Task: estimate the HSE06 hybrid DFT result for HgCd₂MgS₄ (Amm2, No. 38).
Answer: theoretical smallest direct gap 1.905 eV